Calculated properties

| Formula | Space group | Method | Result |
|---|---|---|---|
| CdAs2 | Pna21 | r2SCAN+rVV10 | number of 4d electrons per cadmium atom in filled states 10; normalized first moment of the occupied Cd 4d projected density of states about the VBM -8.33 eV; number of 4s electrons per arsenic atom in filled states 1.7; normalized first moment of the occupied As 4s projected density of states about the VBM -10.65 eV; number of 4p electrons per arsenic atom in filled states 3.7; normalized first moment of the occupied As 4p projected density of states about the VBM -2.72 eV |
| YAuSnTe3 | P21/m | r2SCAN+rVV10 | number of 4d electrons per yttrium atom in filled states 2.0; number of 5d electrons per gold atom in filled states 9.7; normalized first moment of the occupied Au 5d projected density of states about the VBM -4.25 eV; number of 5s electrons per tin atom in filled states 1.9; normalized first moment of the occupied Sn 5s projected density of states about the VBM -6.20 eV; number of 5p electrons per tin atom in filled states 1.8 |
| PtAu3 | C2/m | DFT-r2SCAN | ħω_p (intraband, unscreened) 6.93 eV; minimum unscreened plasma energy over polarizations 6.68 eV; lowest plasmon energy 23.80 eV; Q_LSP (−ε′/ε″) at 633 nm 0.56; solar absorptivity of the opaque material 32 %; fraction of daylight transmitted by a 10-nm-thick film 29 % |
| CsTl2Mn3Cl9 | No. 166 | r2SCAN+U+rVV10 | spacing between the uppermost valence band and the next one of like spin 0.00 eV |
| MgZr2 | I4/mmm | DFT-r2SCAN | electron population outside the atomic regions per formula unit 0.11 |
| K2ScF5 | C2/m | DFT-r2SCAN | average QTAIM charge of K 0.90 e; average QTAIM charge of Sc 2.22 e; average QTAIM charge of F -0.81 e |
| Ag4GeSb3Te8 | R-3m | r2SCAN+rVV10 | CIE L* 87; a* coordinate in CIELAB color space -3; b* value -4; chroma (C*ab) 5 |
| Ru5Rh | Amm2 | DFT-r2SCAN | width of the energy range where the principal components of Re ε differ in sign 0.00 eV; mean ε2 over 800–2500 nm (interband only, no Drude term) 63 |
| Na3PTe4 | No. 217 | r2SCAN+rVV10 | average atomic basin volume of sodium from Bader analysis 10.7 Å3; average atomic basin volume of phosphorus from Bader analysis 19.7 Å3; average atomic basin volume of tellurium from Bader analysis 46.6 Å3 |
| Fe5Ga | No. 65 | DFT-r2SCAN | CIE L* 78; a* coordinate in CIELAB color space 1; b* value 4; chroma (C*ab) 4 |
| Fe2Ni3Rh3 | Pmmm | DFT-r2SCAN | site-resolved magnetic moment (Fe) 3.27 Bohr magnetons |
| La2CuZn4Al3 | P-4m2 | DFT-r2SCAN | Fermi-level density of states 0.46 per eV per atom |
| K3CeAc3O8 | No. 166 | DFT-r2SCAN | average atomic basin volume of potassium from Bader analysis 21.1 Å3; average atomic basin volume of cerium from Bader analysis 16.4 Å3; average atomic basin volume of actinium from Bader analysis 23.6 Å3; average atomic basin volume of oxygen from Bader analysis 18.7 Å3 |
| Li3La2NpS6 | C2/m | DFT-r2SCAN | spacing between the uppermost valence band and the next one of like spin 0.00 eV |
| Li3In2 | No. 166 | DFT-r2SCAN | CIE L* 77; a* coordinate in CIELAB color space -3; b* value -4; chroma (C*ab) 5 |
| InSb2S4Cl | C2/m | r2SCAN+rVV10 | bulk modulus 35 GPa |